DFT results

Within DFT-r2SCAN, an In atom (neighbours O at 2.06, 2.07 and 2.07 Å; nearest metal Ga at 3.05 Å; 1.63 Å from the defect) with the most spin in its sphere at an O vacancy (charge +1; the missing O was bonded to 2 In and 1 Ga; nearest metals In at 1.6 Å, Ga at 1.9 Å, Zn at 2.5 Å, In at 2.8 Å and Ga at 3.0 Å) in amorphous InGaZnO4 of low density (4.75 g/cm³) (remark: a learned potential made the glass; this form is never the stable one in HSE06) is found to have a s-orbital spin population in the atom's PAW sphere of 0.063 electrons, a p contribution to the atom's net spin in its projector augmented-wave (PAW) sphere of 0.079 electrons and a d-orbital spin population in the atom's PAW sphere of 0.011 electrons.